DFT results

MnMoP2 (P63/mmc) by DFT-HSE06 -> N(E) within ~0.2 eV of EF 0.312 states/eV per atom, spin polarisation near the Fermi level -41.43 %, largest on-site spin moment 2.762 Bohr magnetons
tetragonal In2CoSc3 (P4/mmm, tetragonal), neutral vacancy on the indium sublattice, 24 atoms per supercell, pure elements as reference by r²SCAN+rVV10 -> energy of formation 2.25 eV
rhombohedral BiTl4Na4Cs4Sb3 (R3m, rhombohedral) by DFT-PBEsol -> volume per atom 38.3 Å3/atom
monoclinic MnCaF5 (C2/c, monoclinic), substitutional tin impurity at the manganese site, 1/4 substitution by vdW-DF-cx (remark: not the ground state) -> computed largest energy gap near the Fermi level 0.951 eV, computed HOMO-LUMO gap 0.000 eV
MgScGa (F-43m), (110) surface, 9.0 Å film by N12-SX -> IP 3.93 eV
tetragonal AuPd2 (I4/mmm, tetragonal), neutral gold-on-palladium antisite, supercell of 27 atoms, under palladium-rich conditions by DFT-HSE06 (remark: doubtful: it includes the strain energy of another functional's geometry) -> energy of formation 0.13 eV
Pt5Cr, (010)-oriented film, approx. thickness 12 Å, Ir instead of the outermost Pt by PBEsol+DMFT -> computed band gap 0.00 eV
K2OsBr6 (C2/m), (110) surface, 5.9 Å film by DFT-HSE06 -> IP 6.27 eV
tetragonal ReZnPb2O6 (I4/m, tetragonal) by DFT-r2SCAN -> N(E) within ~0.4 eV of EF 0.286 states/eV per atom, spin polarisation near the Fermi level 82.82 %, largest on-site spin moment 0.850 Bohr magnetons
monoclinic Ni2Co5Ru2Fe (Cm, monoclinic) by DFT-PBEsol -> net spin moment 0.93 μB/atom
trigonal Si3CGe2 (P3m1, trigonal) by rSCAN -> N(E) within ~0.4 eV of EF 0.123 states/eV per atom
HBiSe2O6 (Cc), sheet, 2 layers by HSEsol+SOC (remark: doubtful) -> conduction band minimum below the vacuum level 2.87 eV
monoclinic BaAs2O6 (C2/c, monoclinic), substitutional tin impurity at the arsenic site (6-fold site), 1/8 substitution by DFT-HSE06 -> computed largest energy gap near the Fermi level 4.601 eV, computed HOMO-LUMO gap 0.000 eV, cell spin magnetic moment 1 Bohr magnetons, largest on-site spin moment 0.137 Bohr magnetons
monoclinic Sc3As2Se (C2/m, monoclinic) by DFT-r2SCAN -> cell length a 6.693 Å, unit-cell edge length b 11.62 Å, unit cell dimension c 3.865 Å
trigonal Eu2O2S (P-3m1, trigonal), neutral vacancy on the sulfur sublattice, 30 atoms per supercell, pure elements as reference by DFT-r2SCAN -> energy of formation 1.14 eV
triclinic HfSeTe (P1, triclinic), neutral vacancy on the selenium sublattice (site 1 of 5), supercell size: 30 atoms by HSE06+D3(BJ) -> N(E) within ~0.4 eV of EF 0.293 states/eV per atom
InAlTe2 (R3m), (11-20) surface, 6.1 Å film by DFT-HSE06 -> computed direct gap Eg,dir 1.037 eV
tetragonal Al4ZnAg3Sr2 (P-4m2, tetragonal) by DFT (LDA) -> N(E) within ~0.4 eV of EF 0.471 states/eV per atom
rhombohedral InHf2C(11-20) slab (R3m, rhombohedral), film thickness 4.9 Å by HSE12s -> vacuum work function 3.61 eV
tetragonal Ag4Au4Pd(001) slab (I4/mmm, tetragonal), film thickness 4.0 Å by HSEsol (remark: doubtful: it includes the strain energy of another functional's geometry) -> surface energy 1.27 J/m^2
V5GaGe2 (C2/c), neutral Ge-on-V antisite (6-fold site), 32-atom cell by DFT-r2SCAN -> average outward movement of the atoms coordinating the defect site 0.083 Å, largest atomic shift in the host crystal 0.136 Å
tetragonal Al5Ni2RhRu2(110) slab (P4mm, tetragonal), film thickness 4.2 Å by vdW-DF-C09 -> N(E) within ~0.2 eV of EF 0.827 states/eV per atom
tetragonal AuRu2Sc3(110) slab (P4/mmm, tetragonal), film thickness 9.2 Å by r²SCAN+SOC -> N(E) within ~0.2 eV of EF 0.648 states/eV per atom
ScPt6Al (P4/mmm), neutral Pt-on-Al antisite, 32-atom cell by rev-vdW-DF2 -> N(E) within ~0.4 eV of EF 0.743 states/eV per atom